First-principles data

Task: estimate the DFT-r2SCAN result for CaCuSn (P4/nmm).
Answer: resistivity times mean free path, ρλ (along c) 63.27 10⁻¹⁶ Ω m²

Task: estimate the PBEsol+DMFT result for Mo$_4$InB$_2$P (P$\bar{6}$m2).
Answer: largest lasting moment of a d shell in the paramagnet 0.102 μB, largest instantaneous moment of a d shell 1.738 μB and mass enhancement of the quasiparticles 1.096